Formula, Symmetry, Case, Functional, Remark, Result
Na2HfBrI5, I4mm, -, DFT (r2SCAN), doubtful, hole effective mass mh* harmonically averaged over directions 1.077 m_e
L12 PtNi3, Pm-3m, -, DFT (LDA), -, E_f -0.05 eV per atom
Rb2PbSb2, Ibam, -, HISS, -, calculated band gap 1.00 eV
TiPt2S3Se3, P3m1, -1.5% biaxial strain in the (0001) plane, r²SCAN+D3(BJ), -, minimum optical phonon frequency ω_min at the Γ point (imaginary modes negative) 19.26 1/cm
Rb2PdClF2Br, Amm2, -, DFT-PBEsol, -, modulus of rigidity (Hill average) 9.06 GPa; VRH Young's modulus 23.04 GPa; frequency of the highest optical mode at Γ in the computed cell 492.3 1/cm; energy relative to the composition-weighted average of Rb2PdF3Br and Rb2PdCl3Br in their Amm2 forms 9.926 meV/atom; Poisson's ratio (Voigt–Reuss–Hill average) 0.272; vL (polycrystal) 2.651 km s⁻¹
YSc2InN4, I4/mmm, -, DFT (r2SCAN), -, lattice parameter a 4.673 Å; c-axis lattice parameter 9.267 Å; crystal density 5.737 g/cm³; avg. NN distance rNN 2.314 Å; minimum distance from Sc to its nearest neighbors 2.317 Å; longest Sc bond length in the first coordination shell 2.337 Å
Hf2TiN, Cmmm, -, DFT-PBEsol, -, average DOS within approximately ±0.2 eV of the Fermi level 0.602 states/eV per atom; avg. Fermi velocity vF 3.248 10⁵ m/s; ħω_p (directional average) 3.566 eV; orientation-averaged ρλ product 14.95 10⁻¹⁶ Ω m²
KB3S5, P1, -, DFT-PBEsol, -, E_f -0.65 eV per atom
Ge3Si2C, P3m1, -, DFT (r2SCAN), -, minimum optical phonon frequency ω_min at the Γ point (imaginary modes negative) 76.69 1/cm
gamma-P3N5, Imm2, -3% uniaxial strain along [100], DFT-PBEsol, -, "total energy per atom referenced to zero strain 23.38 meV/atom; σ (uniaxial, tension positive) -27.23 GPa"
ScIn3Se6, R3, -, DFT (r2SCAN), doubtful, static dielectric constant κ 23.6
CsK2Na2H5, C2/m, -, r²SCAN+D3(BJ), doubtful: it includes the strain energy of another functional's geometry, energy relative to the composition-weighted average of CsK4H5 and CsNa4H5 in their C2/m forms 26.79 meV/atom
TlSnI3, R-3, -, DFT (r2SCAN), -, volume per atom 46.2 A^3/atom
Al3P2As, P-4m2, -, DFT-PBEsol, doubtful, static dielectric constant κ 10.9
SrIrRhS6, P312, -, MACE-MPA-0 (machine-learned potential), -, bulk modulus B0 49 GPa
In3GaSe2S2, R3m, "(0001) biaxial strain, ε = -1%", r²SCAN+D3(BJ)-ATM, -, volume per atom 26.5 A^3/atom